DFT results

Calculations on Sc-site Cd (site 1 of 2) in ordered Sc0.75Al0.25N (R-3m, #166) (dopant: Cd, 16.7%) with DFT-PBE yield a unit cell dimension a of 3.157 angstrom, a c of 30.80 angstrom, an average nearest-neighbor distance at the 6-coordinate dopant site of 2.419 angstrom and a ΔV_atom/V_atom of 2.827 %.
Calculations on ordered Sn0.25Si0.75 (P-4m2, #115) with DFT-r2SCAN yield a unit cell dimension a of 4.033 angstrom and a c of 5.751 angstrom.